* orthorhombic Ir5Y6 (Immm), face: (0 1 0), rich: Y: r²SCAN γ_(010) (most stable termination, Y-rich limit) 1.21 J m⁻²